Computed values

PBEsol predicts that Sc$_3$Se$_2$S (Immm) has a DOS near E$_F$ (about ±0.2 eV) of 0.523 states/eV per atom.

WC predicts that Zr$_4$RuCo (I422) has a DOS near E$_F$ (about ±0.2 eV) of 0.988 states/eV per atom.

PBEsol gives Sc$_3$AuGa$_3$Ge$_2$ (P$\bar{6}$2m) a DOS near E$_F$ (about ±0.2 eV) of 0.535 states/eV per atom.

TM gives Sr2FeZnO6 (Fm-3m) (at 9 GPa) a DOS near E$_F$ (about ±0.2 eV) of 0.475 states/eV per atom, a near-E$_F$ spin polarization of -64.89 % and a maximum local spin moment of 2.287 μ_B.

r2SCAN predicts that γ-TiAl has a DOS near E$_F$ (about ±0.2 eV) of 0.790 states/eV per atom, a mean Fermi velocity ⟨v$_F$⟩ of 4.109 10⁵ m/s, a G$_{VRH}$ of 76.75 GPa, an E$_{VRH}$ of 190.1 GPa, a C$_{11}$ of 211.8 GPa and a C$_{12}$ of 64.52 GPa. Measurements on TiAl (L1_0 (gamma), P4/mmm) find a Young's modulus of 176.9 GPa (polycrystal, 298 K, single-phase, composition off-stoichiometric, as extruded, tensile test). Measurements on TiAl (γ, P4/mmm) find a shear modulus of 70.1 GPa.

r2SCAN predicts that ZrTiIr (Imma) (-0.5% biaxial strain in the (001) plane) has a DOS near E$_F$ (about ±0.2 eV) of 0.712 states/eV per atom, an E$_{strain}$ of 0.823 meV per atom and a half-trace of the in-plane stress tensor (compression negative) of -1.300 GPa.

HSE06 predicts that SrMgAl$_4$ (F$\bar{4}$3m) has a DOS near E$_F$ (about ±0.2 eV) of 0.434 states/eV per atom.

vdW-DF-C09 gives Cu$_3$AsSe$_4$ (P$\bar{4}$3m) (-1% uniaxial strain along [001]) a DOS near E$_F$ (about ±0.2 eV) of 0.491 states/eV per atom, an E$_{strain}$ of 0.199 meV per atom and a longitudinal stress in uniaxial tension (+) or compression (−) of -0.297 GPa.

SCAN gives TiVNbN3 (P3m1) (on the lattice of TiVCrN3) a DOS near E$_F$ (about ±0.2 eV) of 0.538 states/eV per atom.

r2SCAN+SOC gives Zr4BN3 (Pm-3m) (at 8 GPa) a DOS near E$_F$ (about ±0.2 eV) of 0.292 states/eV per atom.

r2SCAN gives La$_6$GePb$_2$ (Amm2) (on the lattice of La6GeSb2) a DOS near E$_F$ (about ±0.2 eV) of 0.810 states/eV per atom.

r2SCAN-L predicts that SrIrNi (Imma) (+1.6% uniaxial strain along [100]) has a DOS near E$_F$ (about ±0.2 eV) of 0.766 states/eV per atom.

LDA predicts that TaMoNiAl (F$\bar{4}$3m) has a DOS near E$_F$ (about ±0.2 eV) of 0.497 states/eV per atom and a mean Fermi velocity ⟨v$_F$⟩ of 2.535 10⁵ m/s.

AM05 gives WPd$_2$NiGe$_2$ (P$\bar{4}$m2) a DOS near E$_F$ (about ±0.2 eV) of 0.987 states/eV per atom.

LDA predicts that FeAlSi$_2$ (Cmcm) (+4.5% uniaxial strain along [001]) has a DOS near E$_F$ (about ±0.2 eV) of 0.390 states/eV per atom.

LDA gives Mo3Se4Te2 (Cm) (at 4.5 GPa) a DOS near E$_F$ (about ±0.2 eV) of 0.590 states/eV per atom.